r2SCAN+rVV10 run on Cu(001)/Ti-terminated Ti3AlC2(0001) stack finished: ideal work of separation (W_sep) = 4.21 J/m^2, metal–substrate work of adhesion Wa (not exceeding 2σ_metal) = 4.04 J/m^2, θc = 0 °, separation between the metal and substrate slabs = 2.14 Å
r2SCAN+rVV10 run on CuZn(110)/ReB2(11−20) stack finished: ideal work of separation (W_sep) = 3.74 J/m^2, metal–substrate work of adhesion Wa (not exceeding 2σ_metal) = 3.23 J/m^2, θc = 0 °, separation between the metal and substrate slabs = 1.83 Å
r2SCAN+rVV10 run on F-43m CdS(111)B on F-43m AlAs(111)A, fit 3 finished: separation work = 2.19 J/m^2, min. cross-interface atomic distance = 2.29 Å, potential step due to the interface dipole = 0.46 eV
r2SCAN+rVV10 run on hexagonal Nb4AlC3(0001) deposited on rhombohedral Bi2Te3(0001) (remark: this method failed a lab check: work of separation) finished: separation work = 2.14 J/m^2
r2SCAN+rVV10 run on R-3m Ba3As2O8(0001) on P4/nmm BaHfN2(001) finished: separation work = 0.61 J/m^2, smallest cross-interface atomic separation = 2.85 Å, interfacial dipole shift = -0.53 eV
r2SCAN+rVV10 run on TiN(001)/Pb-terminated PbTiO3(100) stack (remark: this method failed its lab check) finished: ideal work of separation (W_sep) = 0.60 J/m^2, metal–substrate work of adhesion Wa (not exceeding 2σ_metal) = 0.60 J/m^2, θc = 131 °
r2SCAN+rVV10 run on δ-NbN(100) deposited on cubic AlAs(110) (remark: this method failed a lab check: work of separation) finished: separation work = 0.95 J/m^2
r2SCAN+rVV10 run on rhombohedral SrCN2(01-12) deposited on rhombohedral CaCN2(11-20) finished: separation work = 0.67 J/m^2, smallest cross-interface atomic separation = 2.37 Å, interfacial dipole shift = 0.39 eV